Simulation summary

rhombohedral HfCl [R-3m] | GGA-PBE | calculated band gap 0.00 eV
monoclinic Hf<sub>3</sub>Cd<sub>2</sub>Tl<sub>2</sub>S<sub>9</sub> [C2/m] | HSE | calculated band gap 1.40 eV
K2CuTaSe4 [Fddd] | HSE | calculated band gap 2.33 eV
Ba3InB9O18 [P63/m] | HSE | calculated band gap 6.87 eV
tetragonal HfLi<sub>2</sub>N<sub>2</sub> [P4<sub>2</sub>/nmc] | HSE | calculated band gap 3.43 eV
rhombohedral Tl<sub>4</sub>ICl<sub>3</sub> [R3m] | r2SCAN+rVV10 | calculated band gap 2.41 eV
orthorhombic CaSiN<sub>2</sub> [P2<sub>1</sub>2<sub>1</sub>2<sub>1</sub>] | HSE | calculated band gap 4.64 eV [experiment: CaSiN2 (orthorhombic, Pbca): optical gap 4.16 eV (approximate value, diffuse reflection spectrum)]
trigonal Tl<sub>3</sub>BrCl<sub>2</sub> [P-3m1] | HSE | calculated band gap 2.61 eV
rhombohedral BiPb<sub>2</sub>SbO<sub>6</sub> [R-3] | HSE | calculated band gap 3.00 eV
hexagonal SnGeSeS [P6<sub>3</sub>mc] | HSE | calculated band gap 0.00 eV
monoclinic RhAuTeBr<sub>2</sub> [P2<sub>1</sub>/m] | HSE | calculated band gap 1.71 eV
monoclinic NaB<sub>2</sub>F<sub>7</sub> [C2] | r²SCAN | calculated band gap 9.20 eV
trigonal TiPa<sub>2</sub> [P-3m1] | optB86b-vdW | calculated band gap 0.00 eV
Tl2CdZrSe4 [I-42m] | HSE | calculated band gap 1.73 eV
tetragonal BiOI [P4/nmm], start: r²SCAN | GW (G0W0@r2SCAN) | calculated band gap 2.76 eV [experiment: band gap 1.8 eV]
HoScS3 [R32] | HSE (remark: 4f levels left out) | calculated band gap 2.86 eV